Simulation summary

At the ωB97M-V/SMD//B3LYP-D4 level, the second transition state in the aqueous cleavage of the Si-Ge bond of SiH(OH)2-GeH3 (a cluster model of SiGe) by F⁻ (3 further explicit waters, etchant at 1 mol/L, associative path; at this point: Si-Ge breaks) shows a Wiberg bond order between the central Si and the leaving Ge of 0.34, an IAO charge on the central Si atom of 1.60 e and an IAO charge q(Ge) of the leaving atom of -0.29 e.
According to ωB97M-V/SMD//B3LYP-D4, the first intermediate in the aqueous cleavage of the Si-Ge bond of SiF3-GeH3 (a cluster model of SiGe) by HF2⁻ (3 further explicit waters, etchant at 1 mol/L, associative path; at this point: adduct) has a Wiberg bond order between the central Si and the leaving Ge of 0.88, an IAO charge on the central Si atom of 1.72 e and an IAO charge q(Ge) of the leaving atom of 0.11 e.